DFT results

Within ωB97X-D3(BJ), the vapor-phase ligand metathesis of HfF₄ with SnCl₄ giving HfClF₃ and SnCl₃F is found to have a bond length r(Hf–F) (reactant 1, reacting bond) of 1.90 angstrom, a Hf-F Mayer BO (reacting bond, reactant 1) of 0.98, a Hirshfeld stockholder charge of the first reactant's hafnium atom of 1.07 e, a bond distance d(Sn–Cl) (reactant 2, reacting bond) of 2.28 angstrom, a BO_Mayer(Sn–Cl) of the reacting bond in reactant 2 of 1.04 and a Hirshfeld (stockholder) charge of tin in the second reactant of 0.56 e. the gas-phase Hf(C₂H₅)F₃···Zn(C₂H₅)₂ adduct formed prior to ligand exchange to Hf(C₂H₅)₂F₂ and Zn(C₂H₅)F (singlet) was studied in ωB97X-D3(BJ), where its Hf–F separation for the bond that undergoes scission in the reaction equals 1.93 angstrom, its Mayer bond order for the hafnium–fluorine bond that undergoes cleavage in the reaction equals 0.89, its Zn–C separation for the bond that undergoes scission in the reaction equals 1.99 angstrom, its Mayer bond order for the zinc–carbon bond that undergoes cleavage in the reaction equals 0.85, its d(Hf–C) for the bond formed by the reaction equals 2.82 angstrom and its Mayer bond order of the Hf–C bond formed in the reaction equals 0.14.